DFT results

DFT-r2SCAN gives one H atom captured by the Si monovacancy in zirconium disilicide (space group Cmcm) (symmetry-distinct Si site of lowest energy, 2 H–Zr and 2 H–Si contacts) a shortest H-Zr distance of 2.03 Å, a shortest H-Si distance of 2.63 Å and a distance of H from the nearest ideal Si site (a vacated one) of 1.00 Å.